Computed values

ordered inverse spinel Zn2SnO4 (P4_122), point defect W_Zn, on the 4a site with 6 O neighbours at a mean 2.13 Å by r2SCAN => Bader charge of the W atom in charge state +4 3.11 e, Bader charge of the W atom in charge state +3 2.79 e, Bader charge of the W atom in charge state +2 2.43 e